DFT results

reactant-side complex (gas-phase protolysis, RhF5I + HI → RhF4I2 + HF), doublet / ωB97X-D3(BJ) (remark: spin-contaminated) / Rh-F internuclear distance for the bond broken in going from reactants to products: 1.99 Å / bond order (Mayer) of the Rh–F bond broken on going from reactants to products: 0.40 / H-I internuclear distance for the bond broken in going from reactants to products: 1.62 Å / bond order (Mayer) of the H–I bond broken on going from reactants to products: 0.96 / Rh–I distance (bond formed in the reaction): 3.46 Å / MBO of the Rh–I bond that forms in the reaction: 0.00
the reactant complex of the gas-phase ligand exchange RhF6 + SiH3N(CH3)2 → Rh(N(CH3)2)F5 + SiH3F, quartet / ωB97X-D3(BJ) / Rh-F internuclear distance for the bond broken in going from reactants to products: 1.94 Å / bond order (Mayer) of the Rh–F bond broken on going from reactants to products: 0.52 / Si-N internuclear distance for the bond broken in going from reactants to products: 1.83 Å / bond order (Mayer) of the Si–N bond broken on going from reactants to products: 0.79 / Rh–N distance (bond formed in the reaction): 3.61 Å / MBO of the Rh–N bond that forms in the reaction: 0.00